r2SCAN gives wurtzite-structure GaN with 8.33% of its cation sites occupied by Lu (unstressed, one Ga₄₄Lu₄N₄₈ SQS, +P to −P along the lowest unconstrained path located, 48 f.u. switched) (remark: not checked against measurements) a polarisation switching barrier of 99.3 meV per formula unit. r²SCAN on r²SCAN+rVV10 geometries gives the adsorbed product of the step O-H* + ZnEt2 → O-ZnEt* + C2H6 on monoclinic HfO₂(1̄11) hydroxylated to 2.3 bridged and 2.3 terminal OH groups/nm² (0.76 nm⁻² coverage) (remark: the product may have lower forms) an adsorbate-induced VL shift vs. the surface before adsorption of -0.10 eV. RPBE//rev-vdW-DF2 gives Ru(acac)(CO)2 adsorbed on Ru(10-15) (acac: acetylacetonate) (remark: the same calculation in rev-vdW-DF2 missed its lab check; some starts fell apart, so it may be short-lived) a formation energy referenced to solid Ru and gas-phase CH₄, H₂O and H₂ of 8.46 eV. r²SCAN with HSE06 band edges gives an interstitial Fe atom in tetragonal rutile tin(IV) oxide (at the chemical-potential limit giving the lowest formation energy, Δμ(Fe) = -0.11 eV (elemental reference)) (remark: a lower state may be missing; not checked against measurements) a formation energy at the VBM for charge state +2 of -3.21 eV.